* RbAu [Pm-3m, No. 221], neutral native rubidium interstitial, 32-atom cell: DFT (PBEsol) theoretical widest gap near the Fermi level 0.370 eV, theoretical gap between filled and empty levels 0.000 eV
* wurtzite CdO [P63mc], neutral Cd interstitial, 36-atom cell: DFT (PBEsol) largest shift of a host atom 0.361 Å
* Ga₂SeS [P3m1, No. 156], gallium-site silicon (site 4 of 4), 1 in 16: PET-OMat-S+D3(BJ) (machine-learned potential) substitution energy 1.07 eV
* Ge₄Si [P-1, No. 2], neutral germanium monovacancy (site 1 of 4), 30-atom cell: DFT (PBE) mean outward shift of the defect site's first shell of neighbours -0.608 Å, largest shift of a host atom 2.213 Å
* perovskite MgGeO₃(001) surface [Pnma, No. 62], 7.4 Å film: DFT (r2SCAN) ionization energy 6.99 eV
* InGa5As6 [P31m], (10-10) surface, 6.1 Å film: SevenNet-l3i5 (machine-learned potential) surface energy 0.50 J/m2
* face-centered cubic Au(111) surface, 18.8 Å film: DFT (r2SCAN) density of states within about 0.2 eV of the Fermi level 0.270 states/eV per atom
* GaP, (10-10) film, about 10 Å thick, with As for the outermost P: DFT (PBEsol) theoretical smallest direct gap 1.104 eV
* W5Mo2 [Fmmm], (100) surface, 6.3 Å film: DFT (r2SCAN) mean distance to the nearest neighbour 2.538 Å, distance between the film's outermost nuclei 4.559 Å, shortest distance between two atoms 2.496 Å
* InGa₄AlSb₆ [P3m1, No. 156], gallium-site cadmium (site 2 of 4), 1 in 12: DFT (PBE) theoretical gap between filled and empty levels 0.000 eV
* rutile-type MgF₂, magnesium-site antimony, under +1.5% of biaxial strain in the (001) plane, 1 in 8: DFT-LDA net spin moment of the cell 1 μB, largest spin moment on one atom 0.338 μB
* TaNb₃Cr₈ [P3m1, No. 156]: optB88-vdW density of states within about 0.4 eV of the Fermi level 1.081 states/eV per atom
* AgCu₂Sn(001) surface [Cmcm, No. 63], 11.0 Å film: DFT (PBEsol) mean distance to the nearest neighbour 2.675 Å, distance between the film's outermost nuclei 9.184 Å, shortest distance between two atoms 2.635 Å
* HfSSe [P-3m1, No. 164]: PBE+D3(BJ) lattice constant a 3.653 Å, lattice constant c 11.85 Å, density 7.019 g/cm³, mean distance to the nearest neighbour 2.601 Å, mean distance from Se to its 3 nearest neighbours 2.654 Å; vs experimental value: a = 3.682 Å (CdI2 type)
* RuAl₂ [I4/mmm, No. 139], neutral antisite aluminum on the ruthenium sublattice, 27-atom cell: DFT (PBE) theoretical gap between filled and empty levels 0.000 eV
* LiAg₂ [P2/m, No. 10]: MACE-MPA-0 (machine-learned potential) (remark: without LO-TO splitting) top optical phonon 321 cm-1
* Cd₃SeS₂ [Imm2, No. 44]: DFT (PBEsol) mean electron mass 0.09 m_e
* GdPt₂Sn [P6₃/mmc, No. 194]: r2SCAN+rVV10 density of states within about 0.4 eV of the Fermi level 0.401 states/eV per atom, spin polarisation near the Fermi level -11.44 %, largest spin moment on one atom 6.833 μB
* In4PAs3 [Pm]: MACE-MPA-0 (machine-learned potential) elastic Debye temperature 234.0 K
* BiSbSeTe2 [R3m]: SevenNet-0+D3(BJ) (machine-learned potential) elastic constant C44 12.87 GPa, Poisson's ratio (Hill average) 0.366
* BaSr₃Si₈ [R32, No. 155]: DFT (PBE) shear modulus (Hill average) 32.33 GPa, Young's modulus (Hill average) 81.53 GPa, highest zone-centre vibration of the computed cell 391.3 cm⁻¹, energy of mixing from BaSi2 and SrSi2 in the P4332 structure 1.535 meV/atom, Poisson's ratio (Hill average) 0.261, longitudinal speed of sound in a polycrystal 5.271 km/s
* Fe5PtNi4 [P4/mmm]: DFT (PBEsol) (remark: without LO-TO splitting) top optical phonon 295 cm-1
* SrHBr(100) surface [P4/nmm, No. 129], 8.4 Å film: PBE+D3 electron affinity 1.75 eV
* SiGe₁₁ [P3m1, No. 156], silicon-site indium, 1 in 4: DFT (PBEsol) (remark: doubtful) net spin moment of the cell 0.000 μB, largest spin moment on one atom 0.000 μB
* rock-salt MgSe [Fm-3m], (001) surface, 8.2 Å film: HSE06@PBE theoretical band gap 2.75 eV; vs experimental value: bulk MgSe (zinc blende, F-43m): band gap = 4.05 eV (300 K)
* antifluorite Na₂O(111) surface, 16.0 Å film: DFT (PBEsol) ionization energy 3.10 eV
* WP [P63mc]: MACE-MPA-0 (machine-learned potential) energy of formation 0.04 eV/atom
* Ca₃Ag₃P₂As(10-10) surface [P-62m, No. 189], 18.1 Å film: hybrid DFT (HSE06) (remark: doubtful: the step to a band edge, which was taken from another method's bands, may not hold here) theoretical band gap 0.00 eV
* CoCu₃(110) surface [Pmmm, No. 47], 6.1 Å film: DFT (PBEsol) work function 4.96 eV
* LuOs₂Si₂(100) surface [I4/mmm, No. 139], 4.1 Å film: DFT (PBEsol) surface energy 2.55 J/m2
* AlB2-type TaB₂: DFT (PBEsol) density of states within about 0.2 eV of the Fermi level 0.322 states/eV per atom, mean Fermi velocity 8.924 10⁵ m/s
* SnGe₂SeTe₂(11-20) surface [P3m1, No. 156], 4.2 Å film: DFT (PBE) (remark: doubtful: it includes the strain energy of another functional's geometry) surface energy 0.15 J/m2